{"compound": "Rb2IrO4", "space_group": "I4/mmm", "method": "r2SCAN", "K_0 [GPa]": 67}
{"compound": "UOs2Si2", "space_group": "I4/mmm", "system": "no spin", "method": "r2SCAN", "K_0 [GPa]": 218}
{"compound": "Ce2Rh3Si", "space_group": "R-3m", "method": "r2SCAN", "K_0 [GPa]": 150}
{"compound": "EuMgIn3", "space_group": "I-4m2", "method": "PBE", "K_0 [GPa]": 38}
{"compound": "Li4VCl6F", "space_group": "F-43m", "method": "r2SCAN+U", "K_0 [GPa]": 30}
{"compound": "MoCrP2", "space_group": "P63/mmc", "method": "r2SCAN", "K_0 [GPa]": 137}
{"compound": "VRu3", "space_group": "P63/mmc", "method": "r2SCAN", "K_0 [GPa]": 293}
{"compound": "Pt4CuAl3", "space_group": "Pbam", "method": "PBE", "K_0 [GPa]": 180}